{"compound": "Ga1 Hf1 Ni1 Pt1", "space_group": "F-43m, No. 216", "method": "r²SCAN", "unscreened Drude plasma energy [eV]": 4.67, "first (lowest) plasmon energy [eV]": 14.59, "α_s (opaque sample) [%]": 46, "visible light transmission (VLT) through a 10 nm film [%]": 31, "mean imaginary part of the interband dielectric function from 800 to 2500 nm": 30}
{"compound": "higher manganese silicide Mn₄Si₇", "method": "r²SCAN", "density of states effective mass for electrons [m_0]": 9.5, "effective conduction band density of states (300 K) [cm^-3]": 7.3e+20, "energy distance to the next-lowest conduction band with the same spin orientation [eV]": 0.00, "absolute energy difference between the majority- and minority-spin conduction band edges [eV]": 0.03, "hole effective mass [m_0]": 3.8, "valence band DOS mass [m_0]": 5.1}
{"compound": "Al1 Ba3 O9 Sn2", "space_group": "P-3m1, No. 164", "method": "HSE06", "highest O on-site moment magnitude within atom-centered spheres [Bohr magnetons]": 0.15}
{"compound": "O6 Pd1 Te1 Ti1", "space_group": "P-31c, No. 163", "method": "r²SCAN shifted to the HSE06 gap", "refractive index perpendicular to the c axis at 589 nm": 2.42, "refractive index for 589 nm light polarised parallel to the c-axis": 2.35}
{"compound": "Al3 Ta3 Ti2", "space_group": "Pmmm, No. 47", "method": "r²SCAN", "mean atomic volume [Å³ per atom]": 16.7}
{"compound": "perovskite-type SmRh₃B", "method": "r²SCAN", "electric field gradient V_zz at Sm [×10²¹ V/m²]": 0.00, "electric field gradient V_zz at Rh [×10²¹ V/m²]": -4.24, "asymmetry parameter of the electric field gradient at Rh": 0.00, "electric field gradient V_zz at B [×10²¹ V/m²]": 0.00}
{"compound": "Fe1 Li1 O4 Si1", "space_group": "Pc, No. 7", "method": "r²SCAN+U", "incompressibility [GPa]": 64}
{"compound": "Br5 Cs2 I1 U1", "space_group": "I4mm, No. 107", "method": "r²SCAN+U", "minimum uranium–bromine bond distance d_min [angstrom]": 2.78, "minimum uranium–iodine bond distance d_min [angstrom]": 3.04, "minimum cesium–bromine bond distance d_min [angstrom]": 4.01}
{"compound": "Ag1 Ir3 La2 Sn4", "space_group": "P-4m2, No. 115", "method": "r²SCAN", "electron occupation of the 5d subshell per lanthanum atom": 2.1, "centre of gravity of the occupied La 5d states with respect to the Fermi energy [eV]": -2.32, "electron occupation of the 4f subshell per lanthanum atom": 0.2, "centre of gravity of the occupied La 4f states with respect to the Fermi energy [eV]": -1.65, "electron occupation of the 5d subshell per iridium atom": 8.2, "centre of gravity of the occupied Ir 5d states with respect to the Fermi energy [eV]": -2.42}
{"compound": "Pd8SbP2", "space_group": "C2/m", "method": "r²SCAN", "DOS at the Fermi level (SOC included) [per eV per atom]": 0.32}
{"compound": "K2 O4 U1", "space_group": "I4/mmm, No. 139", "method": "r²SCAN", "average Bader charge of K [e]": 0.86, "average Bader charge of U [e]": 2.96, "average Bader charge of O [e]": -1.17}
{"compound": "Cl8 In2 Sn1 U1", "space_group": "P-1, No. 2", "method": "r²SCAN+rVV10", "formation energy [eV/atom]": -1.52}